formula & space group & system & method & remark & result & observed \\
\hline
tetragonal Ca$_2$O$_6$SnTi & P4/mmm & - & rigid-ion Morse (force field) & - & G$_H$ 99.33 GPa; E$_{VRH}$ 248.6 GPa; C$_{11}$ 301.7 GPa; C$_{12}$ 96.33 GPa; C$_{13}$ 98.91 GPa; C$_{33}$ 308.7 GPa & - \\
hexagonal ZrSe$_2$ (zirconium(IV) selenide) & P6$_3$/mmc & - & LDA & - & density of states within about 0.2 eV of the Fermi energy 0.233 states/eV per atom & - \\
orthorhombic lanthanum lutetium oxide & - & uniaxial strain ∥ [010]: +3% & PBE & - & strain energy E$_s$ 5.603 meV/atom; tension-positive uniaxial stress 4.046 GPa & - \\
tetragonal CrO$_6$W & P4/mmm & - & MACE-MPA-0 (machine-learned potential) & - & min. optical phonon freq. at Γ (imag. as negative) -412.2 cm⁻¹ & - \\
CdI2-type stannic selenide & - & +3% (0001) biaxial strain & LDA & - & calculated band gap 0.00 eV & unstrained SnSe2 (P-3m1): band gap = 1.02 eV \\
WMoSSe3 & P3m1 & - & PBE+D3(BJ) & - & V/N 19.2 Å3/atom & - \\
orthorhombic CoLaO$_2$S & Pmm2 & - & PBE & - & net magnetization 0.10 μ_B/atom & - \\
monoclinic O$_8$Si$_3$Sn & C2/m & - & PET-OMAD-S (machine-learned potential) & - & V/N 8.8 Å3/atom & - \\
tetragonal CoMnNi$_6$ & P4/mmm & - & MEAM (force field) & - & C$_{44}$ 111.2 GPa & - \\
orthorhombic Cr$_2$MoO$_9$ & Cmmm & - & MS2 & doubtful: it includes the strain energy of another functional's geometry & E$_f$ -1.47 eV per atom & - \\
WZ indium monoarsenide & - & - & PBEsol & - & G$_H$ 25.95 GPa; E$_{VRH}$ 67.56 GPa; C$_{11}$ 94.22 GPa; C$_{12}$ 42.87 GPa; C$_{13}$ 31.59 GPa; C$_{33}$ 110.3 GPa & InAs (F-43m): shear modulus = 28 GPa, Young's modulus = 74 GPa \\
tetragonal S$_5$TaV & I4mm & pressurized to 0.5 GPa & optB88-vdW & - & calculated band gap 0.00 eV & - \\
rhombohedral NaInO$_2$ (sodium indate) & R-3m & - & PBE & - & CBM effective mass 0.27 m_0 & - \\
orthorhombic BiK$_2$O$_6$Ta & Amm2 & - & SevenNet-l3i5 (machine-learned potential) & - & compression modulus 88 GPa & - \\
trigonal CN$_4$Ti$_4$W & P3m1 & - & PBEsol & - & E$_f$ -1.14 eV per atom & - \\
SrZn3O4 & R-3m & - & PBE & - & E$_f$ -1.77 eV per atom & - \\
lithium niobite (LiNbO$_2$) & - & under biaxial strain of +2% in the (11-20) plane, other dimensions fixed & optB88-vdW & - & calculated band gap 1.55 eV & - \\
cubic MnTe (manganese monotelluride) & Fm-3m & NM calculation & PBEsol & - & cell parameter a 5.216 Å; ρ$_{calc}$ 8.543 g cm⁻³; average nearest-neighbor distance 2.608 Å & MnTe (hexagonal, P63/mmc): density = 6 g/cm³ (298 K) \\
rhombohedral CSi$_3$ & R3m & -2.4% (0001) biaxial strain & PBEsol & - & density of states within about 0.2 eV of the Fermi energy 0.244 states/eV per atom; ⟨v$_F$⟩ 8.738 10⁵ m/s; mean biaxial stress (tension positive) -4.611 GPa & - \\
monoclinic Al$_2$N$_4$ScY & Pm & - & HSE06 & - & calculated band gap 3.51 eV & - \\
trigonal Li$_2$SnF$_6$ (lithium hexafluorostannate) & P-31m & uniaxial strain ∥ [11-20]: -0.5% & r2SCAN & - & static ε$_r$ 6.6 & - \\
trigonal AlInP$_2$ & P3m1 & - & PBE & - & cell parameter a 4.041 Å; c 13.31 Å; ρ$_{calc}$ 3.594 g cm⁻³; average nearest-neighbor distance 2.447 Å; shortest P–neighbor distance in the first coordination shell 2.381 Å; longest P–X distance (X = first-shell neighbor) 2.584 Å & - \\
rock-salt ZrS & Fm-3m & - & PET-OMAD-S (machine-learned potential) & - & longitudinal acoustic velocity (polycrystalline average) 5.752 km/s; speed of sound (shear waves, polycrystal) 2.779 km/s; Debye temperature from elastic wave velocities 360.1 K & - \\
tetragonal HfGeO$_4$ (hafnium germanate) & I4$_1$md & using the HfSnO$_4$ cell parameters & PBE & - & min. optical phonon freq. at Γ (imag. as negative) -167.9 cm⁻¹ & - \\
HfNbO₆Sn₂ & P4/mmm & - & PBEsol & - & V/N 13.4 Å3/atom & - \\
S$_8$Sn$_3$Zr & - & nanosheet & LDA & doubtful: the differences between the cells may be largely numerical noise or rounding & hole effective mass (harmonic mean over directions) 0.360 m_0 & - \\
tetragonal HfO$_8$Zr$_3$ & P-42m & -1% (001) biaxial strain & PBEsol & - & V/N 10.9 Å3/atom & - \\
hexagonal Bi$_2$I$_2$MoW & P-6m2 & - & rev-vdW-DF2 & - & E$_f$ 0.41 eV per atom & - \\
orthorhombic Au$_2$CsI$_3$ & Cmcm & - & optB88-vdW & - & CBM effective mass 0.29 m_0 & - \\
orthorhombic Co$_3$Rh & Cmmm & - & PET-OMat-S (machine-learned potential) & - & E$_f$ 0.06 eV per atom & - \\
trigonal ZnS (zinc monosulfide) & P3m1 & +2.4% (0001) biaxial strain & PBE & - & cell parameter a 3.943 Å; c 49.62 Å; ρ$_{calc}$ 3.875 g cm⁻³; average nearest-neighbor distance 2.363 Å; shortest S–neighbor distance in the first coordination shell 2.361 Å; longest S–X distance (X = first-shell neighbor) 2.395 Å & unstrained ZnS (α (hexagonal), P63mc): density = 4.09 g/cm³ (theoretical density) \\
trigonal AlN$_3$ScY & P3m1 & - & HSE06 & - & calculated minimum direct band gap 2.531 eV & - \\